Within DFT (r2SCAN), MgTiSn4 (I4/mcm) is found to have a Bader partial charge averaged over Mg sites of 1.53 e, a Bader partial charge averaged over Ti sites of 0.94 e and a Bader partial charge averaged over Sn sites of -0.62 e.
ordered Hf2NiSb0.5P0.5 (No. 6) was studied in DFT (r2SCAN), where its Bader partial charge averaged over Hf sites equals 1.48 e, its Bader partial charge averaged over Ni sites equals -1.45 e, its Bader partial charge averaged over Sb sites equals -1.34 e and its Bader partial charge averaged over P sites equals -1.69 e.
MgTaSn (No. 129) was studied in DFT (r2SCAN), where its Bader partial charge averaged over Mg sites equals 1.56 e, its Bader partial charge averaged over Ta sites equals 0.06 e and its Bader partial charge averaged over Sn sites equals -1.63 e.
CuMnCrS4 (No. 74) was studied in DFT (r2SCAN), where its Bader partial charge averaged over Cu sites equals 0.63 e, its Bader partial charge averaged over Mn sites equals 1.35 e, its Bader partial charge averaged over Cr sites equals 1.40 e and its Bader partial charge averaged over S sites equals -0.84 e.
EuPt2Si2 (I4/mmm) was studied in DFT (r2SCAN), where its Bader partial charge averaged over Eu sites equals 1.43 e, its Bader partial charge averaged over Pt sites equals -1.25 e and its Bader partial charge averaged over Si sites equals 0.53 e.
Ca3LaIn4 (P4/mmm) was studied in DFT (r2SCAN), where its Bader partial charge averaged over Ca sites equals 1.31 e, its Bader partial charge averaged over La sites equals 1.17 e and its Bader partial charge averaged over In sites equals -1.27 e.
Within DFT (r2SCAN), Y4Mg7Si6 (No. 12) is found to have a Bader partial charge averaged over Y sites of 1.59 e, a Bader partial charge averaged over Mg sites of 1.51 e and a Bader partial charge averaged over Si sites of -2.82 e.
GaMo4Te8 (No. 216) was studied in r²SCAN+rVV10, where its Bader partial charge averaged over Ga sites equals 0.61 e, its Bader partial charge averaged over Mo sites equals 0.69 e and its Bader partial charge averaged over Te sites equals -0.42 e.
Within DFT (r2SCAN), PdCuAg (C2/m) is found to have a Bader partial charge averaged over Pd sites of -0.26 e, a Bader partial charge averaged over Cu sites of 0.21 e and a Bader partial charge averaged over Ag sites of 0.05 e.
NiCo5Te8 (No. 216) was studied in DFT (r2SCAN), where its Bader partial charge averaged over Ni sites equals 0.03 e, its Bader partial charge averaged over Co sites equals 0.17 e and its Bader partial charge averaged over Te sites equals -0.11 e.
Within DFT (r2SCAN), MnPdAu2 (P4/mmm) is found to have a Bader partial charge averaged over Mn sites of 1.05 e, a Bader partial charge averaged over Pd sites of -0.19 e and a Bader partial charge averaged over Au sites of -0.43 e.
Within DFT (r2SCAN), PdAu3Zn6 (No. 11) is found to have a Bader partial charge averaged over Pd sites of -0.49 e, a Bader partial charge averaged over Au sites of -0.71 e and a Bader partial charge averaged over Zn sites of 0.44 e.
Within r²SCAN+U, FeGaRuO6 (No. 163) is found to have a Bader partial charge averaged over Fe sites of 1.99 e, a Bader partial charge averaged over Ga sites of 2.02 e, a Bader partial charge averaged over Ru sites of 2.24 e and a Bader partial charge averaged over O sites of -1.04 e.
U2Re3Si5 (No. 128) was studied in DFT (r2SCAN), where its Bader partial charge averaged over U sites equals 1.47 e, its Bader partial charge averaged over Re sites equals -0.68 e and its Bader partial charge averaged over Si sites equals -0.18 e.
Within r²SCAN+U, Cs3Li2CeBr8 (P-3m1) is found to have a Bader partial charge averaged over Cs sites of 0.88 e, a Bader partial charge averaged over Li sites of 0.90 e, a Bader partial charge averaged over Ce sites of 1.97 e and a Bader partial charge averaged over Br sites of -0.80 e.
Sr2PdCuSb2 (No. 187) was studied in r²SCAN+rVV10, where its Bader partial charge averaged over Sr sites equals 1.43 e, its Bader partial charge averaged over Pd sites equals -0.82 e, its Bader partial charge averaged over Cu sites equals -0.27 e and its Bader partial charge averaged over Sb sites equals -0.88 e.